First-principles data

compound	space group	case	method	remark	result
reaction Al(Me-amd)(CH3)* → Al(Me-amd)* + CH3* on Co(0001)	-	Me-amd: N,N'-dimethylacetamidinate	harmonic transition-state theory on RPBE//rev-vdW-DF2	-	log₁₀ of the forward rate constant k_f (s⁻¹) at 200 °C -13.7; log₁₀ of the forward rate constant k_f (s⁻¹) at 300 °C -9.6; log₁₀ of the forward rate constant k_f (s⁻¹) at 400 °C -6.7; log10(k_rev/s⁻¹) at 300 °C, per site at unit coverages -15.0
intermediate in the aqueous cleavage of the Ge-Ge bond of GeH2(GeH3)-GeH3 (a cluster model of germanium) by water (helped by H3PO4)	-	3 further explicit waters, etchant at 1 mol/L, direct path with no adduct; at this point: with the bond broken and a new group on the center	B3LYP-D4/C-PCM	-	Ge-Ge bond distance (bond to the leaving group) 4.316 Å; Ge–O bond distance (new bond) 1.908 Å; angle of the new bond relative to the bond to the leaving group 42 °
gaseous Ni(N2)	-	name: (dinitrogen)nickel	ωB97M-V without VV10//ωB97X-D3(BJ)	not checked against measurements	mean static electronic polarisability 7.69 Å3
initially bare InP(110), after adsorbing 4.1 F per nm²	-	1.47 nm² cell	rev-vdW-DF2//r2SCAN+rVV10	a rebuilt layer, which a real surface needn't reach; r2SCAN+rVV10 missed its lab check on level shifts	ΔE_vac vs. the unmodified surface (referenced to the potential deep in the slab) 0.09 eV
pristine (110) facet of Mo	-	ordered monolayer of the thiol C8H18S (R-SH → RS* + ½ H2, R = octyl), areal density 3.58 nm⁻², 1-molecule supercell	BEEF-vdW on rev-vdW-DF2 geometries	not checked against measurements	average reaction energy per adsorbate (uncoated surface and gas as reference, negative = favourable) -2.74 eV; work function of the bare surface 4.79 eV
a-In-Ga-O (cation ratio In:Ga = 3:1)	-	O atom (bonded to 3 In; 3.88 Å from the defect) at an O vacancy (charge 0; the missing O was bonded to 4 In; nearest metals In at 1.8 Å, In at 2.2 Å, In at 2.3 Å, In at 2.4 Å and Ga at 3.6 Å)	LAK on r2SCAN geometries	such values missed their lab check; a learned potential made the glass; the sign means little, as η is near 1	oxygen-17 quadrupolar coupling C_Q -3.50 MHz
orthorhombic hafnium monosilicide	#62	Si_i	RPBE + transition-state theory with r2SCAN vibrations	the same calculation in r2SCAN missed its lab check on diffusion in compounds	log10(D_defect,c / cm² s⁻¹) at 300 °C -14.9
loss of one H atom from adsorbed CH3CH2C(C)O to the Ru(10-15) surface, leaving CH3CHC(C)O* and H*	-	-	RPBE//rev-vdW-DF2	-	transition-state energy relative to the adsorbed reactant 0.42 eV